DFT results

PBEsol gives the (010) surface of monoclinic lead tin tantalum oxide (Pb₂SnTa₄O₁₃) (#8) (remark: perhaps lowered by a distortion) a γ_surf of 0.99 J/m².
r2SCAN+rVV10 predicts that the (110) surface of orthorhombic Sr₅Sb₂O₂ (#46) has a γ_surf of 0.76 J/m².
r2SCAN gives the (01-11) surface of HfZr3N4 (P-3m1) a γ_surf of 2.22 J/m².
r2SCAN gives the (101̄1) surface of rhombohedral Mn₂Ni₈Ga₃Al₂Si (#160) a γ_surf of 1.87 J/m².
r2SCAN gives the (011) surface of orthorhombic ordered SnSe₀.₅S₀.₅ (#26) a γ_surf of 0.23 J/m².
r2SCAN gives the (112̄0) surface of rhombohedral Zn₃BeSi₂O₈ (#146) a γ_surf of 1.08 J/m².
r2SCAN predicts that the (101) surface of tetragonal silver zinc gold iodide (AgZnAuI₄) (#82) (same orientation, cut at a different position) has a γ_surf of 0.11 J/m².
r2SCAN gives the (302) surface of monoclinic lithium calcium nickel oxide (LiCa₃Ni₈O₁₆) (#6) a γ_surf of 1.34 J/m².
r2SCAN predicts that the (100) surface of tetragonal Li₄Cu₂NbVS₈ (#115) has a γ_surf of 0.33 J/m².
r2SCAN gives the (0001) surface of NaErO2 (R-3m) a γ_surf of 0.96 J/m².
r2SCAN+rVV10 gives the (211) surface of tetragonal intermetallic TaAu₂ (#139) a γ_surf of 1.73 J/m².
r2SCAN predicts that the (213̄0) surface of hexagonal manganese sulfide (MnS) (#194) has a γ_surf of 0.67 J/m².
LDA predicts that the (103) surface of tetragonal intermetallic Pd₂Zn (#139) has a γ_surf of 1.73 J/m².
r2SCAN predicts that the (010) surface of orthorhombic intermetallic Y₃NiRh₂ (#63) (without spin polarization) has a γ_surf of 1.00 J/m².
r2SCAN predicts that the (010) surface of triclinic yttrium tantalum oxide (Y₇Ta₃O₁₈) (#2) has a γ_surf of 1.07 J/m².
r2SCAN predicts that the (110) surface of HgS (C2/c) has a γ_surf of 0.14 J/m².
r2SCAN gives the (100) surface of cubic iron nickel antimonide (FeNiSb₆) (#201) (without spin polarization) a γ_surf of 0.82 J/m².
r2SCAN gives the (011) surface of orthorhombic lithium gallium aluminum oxide (LiGaAl₂O₅) (#46) a γ_surf of 1.28 J/m².
r2SCAN predicts that the (213) surface of tetragonal intermetallic Fe₂Co (#139) has a γ_surf of 2.90 J/m².
PBEsol gives the (201) surface of monoclinic zinc hafnium titanium nitride (Zn₂HfTiN₄) (#9) a γ_surf of 1.27 J/m².
r2SCAN gives the (110) surface of CuCo4InSe8 (F-43m) (no spin) a γ_surf of 0.94 J/m².
r2SCAN gives the (011) surface of Sc6O5N (Pmmm) a γ_surf of 1.38 J/m².
r2SCAN predicts that the (011̄5) surface of rhombohedral intermetallic Li₂Ca₂Cu₃Zn₁₂ (#166) has a γ_surf of 1.17 J/m².
r2SCAN+rVV10 gives the (110) surface of cubic thorium technetium carbide (ThTc₃C) (#221) a γ_surf of 2.38 J/m².